Calculated properties

[MACE-MPA-0 (machine-learned potential)] AlPt2Sc3 (Immm, no. 71), (001) in-plane biaxial strain of -2% (remark: without LO-TO splitting): highest zone-center phonon frequency = 368 cm⁻¹
[revTPSS] Ru5Ge (P-3m1, no. 164) (remark: doubtful: it includes the strain energy of another functional's geometry): formation energy = 0.20 eV per atom
[DFT (PBEsol)] Al5RhY (P4/mmm, no. 123) (remark: without LO-TO splitting): highest zone-center phonon frequency = 358 cm⁻¹
[DFT (r2SCAN)] Al3BN2P2 (Cm): mean electron effective mass = 0.53 electron masses
[DFT (r2SCAN)] SnCdTeO6 (P312, no. 149) (remark: doubtful): hole mass (harmonic mean over directions) = 1.229 m_e
[DFT (LDA)] 1T-tantalum diselenide, uniaxially strained by -1% along [1-100]: density of states within about 0.2 eV of the Fermi level = 0.464 states/eV per atom, mean Fermi velocity = 6.060 10⁵ m/s, energy relative to the unstrained cell = 0.992 meV/atom, uniaxial stress, positive in tension = -1.490 GPa
[DFT (PBEsol)] HgCd4SeTe4 (I-4, no. 82), uniaxially strained by +1.2% along [110]: lowest optical phonon at the zone centre (negative if imaginary) = 32.63 cm⁻¹
[hybrid DFT (HSE06)] GaMn3Hf2 (R-3m, no. 166): theoretical band gap = 0.00 eV
[DFT (PBEsol)] GaNiNb (F-43m, no. 216): highest zone-centre vibration of the computed cell = 272.6 cm⁻¹
[hybrid DFT (HSE06)] InAl2AsSb2 (P3m1): formation energy = -0.29 eV per atom
[HLE16] AlNaRbCsH6 (F-43m, no. 216), (001) in-plane biaxial strain of +1%: mean electronic relative permittivity = 2.883, long-wavelength refractive index (mean over directions) = 1.698, birefringence (extraordinary less ordinary index) = -0.004
[HSE12] WSTe (F-43m, no. 216): density of states within about 0.4 eV of the Fermi level = 0.506 states/eV per atom
[PET-OMat-S (machine-learned potential)] Ga3AuSc3Si2 (P-62m, no. 189): bulk modulus = 89 GPa
[DFT (PBEsol)] ilmenite-type magnesium titanate: shear modulus (Hill average) = 89.96 GPa, Young's modulus (Hill average) = 230.4 GPa, elastic constant C11 = 331.5 GPa, elastic constant C12 = 144.8 GPa, elastic constant C13 = 93.56 GPa
[hybrid DFT (HSE06)] K6O2Se (P-31m): formation energy = -1.03 eV per atom
[DFT (PBEsol)] Sc5SbBi4 (Immm, no. 71): volume = 25.8 Å³ per atom